Computed values

compound  symmetry  system  functional  remark  result
VS2  Cmce  sheet, 2 layers  mBEEF  -  maximum spin magnetic moment on a single atom 1.119 μB
LT-TiPtGe  -  Te_{Ge} defect, 12.5% Te  r2SCAN meta-GGA  -  M_tot per cell 2 μB; maximum spin magnetic moment on a single atom 0.287 μB
BaSr4O5  C2/m  -  rigid-ion Morse (force field)  -  cell volume per atom 17.7 Å3/atom
LiFe3C  Pm-3m  -  r2SCAN meta-GGA  doubtful  cell volume per atom 11.5 Å3/atom
Hf3Co2Ni4Si6  C2/m  -  PBEsol+DMFT  -  largest persistent d-electron local moment in the paramagnet 0.355 μB; largest instantaneous d-shell magnetic moment 1.372 μB
AuInTe2  Pbcn  V_{Te}× defect, 32-atom cell, from the pure elements  rVV10  -  E_f 1.22 eV
CdC4N2H4Cl2 (100)  C2/m  11.5 Å film  r2SCAN meta-GGA  -  film thickness (nucleus to nucleus) 9.974 angstrom; minimum atomic pair distance r_min 1.082 angstrom
CoPtCu4  P-3m1  (11-20) surface, 7.8 Å film  GGA-PBEsol  -  work function Φ 4.67 eV
La2AuAl7  C222  Tl_{Al} defect (site 5 of 5), 1 in 21  r2SCAN meta-GGA  -  near-Fermi-level density of states (DOS, window half-width ≈ 0.4 eV) 0.334 states/eV per atom
Ag6SnBi  P4/mmm  -  mBEEF  -  theoretical band gap 0.00 eV
CrTiWN3  P3m1  V_{W}× defect, 24-atom cell  GGA-PBEsol  -  near-Fermi-level density of states (DOS, window half-width ≈ 0.4 eV) 0.600 states/eV per atom
Rh3Cu4  I4/mmm  -  GGA-PBEsol  -  single-crystal elastic constant C33 229.7 GPa; single-crystal elastic constant C44 130.3 GPa; VRH Poisson's ratio 0.330
Bi4Sb2Se3Te6  P3m1  -  DFT-LDA  -  theoretical largest Eg near the Fermi energy 0.248 eV; theoretical gap between the highest occupied and lowest unoccupied levels 0.248 eV
Hf2ZrS4Te2  C2/m  2D slab, 1 layer  rVV10  -  cleaving energy 0.34 J/m2
YZn3  Pnma  (001) surface, 5.0 Å film  HSE06 hybrid DFT  -  theoretical band gap 0.00 eV
RbNaCdO2  -  slab model of the (001) surface, about 7 Å thick (on the ordered crystal's own axes), with Cs for the outermost Rb  r2SCAN meta-GGA  -  theoretical minimum direct band gap 1.705 eV
Cu8Zn4Al7Ga  Fmm2  -  SevenNet-l3i5 (machine-learned potential)  -  cell volume per atom 14.8 Å3/atom
Y3Ni2Si2 (100)  Immm  10.0 Å film  r2SCAN+rVV10  -  work function Φ 3.71 eV
MgHf4In5 (101)  P4/mmm  9.2 Å film  HSE06 hybrid DFT  doubtful: it includes the strain energy of another functional's geometry  surface energy 1.43 J/m2
Nb3MoCo8  P3m1  neutral Nb vacancy (next to 12 Co, 1 Mo and 3 Nb), 36-atom cell  HSEsol  -  near-Fermi-level density of states (DOS, window half-width ≈ 0.4 eV) 0.530 states/eV per atom; spin polarization near the Fermi level -7.76 %; M_tot per cell 51.78 μB; maximum spin magnetic moment on a single atom 2.170 μB
RbSnCl3  R-3  Tl substituting for Sn, 25% Tl  HSE06 hybrid DFT  -  theoretical largest Eg near the Fermi energy 2.195 eV; theoretical gap between the highest occupied and lowest unoccupied levels 0.934 eV; M_tot per cell 1 μB; maximum spin magnetic moment on a single atom 0.358 μB
Mg2YCu9  C2/m  -  r2SCAN meta-GGA  -  near-Fermi-level density of states (DOS, window half-width ≈ 0.4 eV) 0.406 states/eV per atom
Mo2S3Se  R3m  I substituting for Se (site 1 of 2), 1 in 6  r2SCAN+D3(BJ)  -  unit cell dimension a 3.211 angstrom; unit-cell edge length c 75.48 angstrom; average distance from the impurity site to the 3 nearest atoms 2.799 angstrom; volumetric strain based on volume per atom 1.399 %
TaNi3 (0001)  R-3m  19.2 Å film  rVV10  doubtful: it includes the strain energy of another functional's geometry  surface energy 2.32 J/m2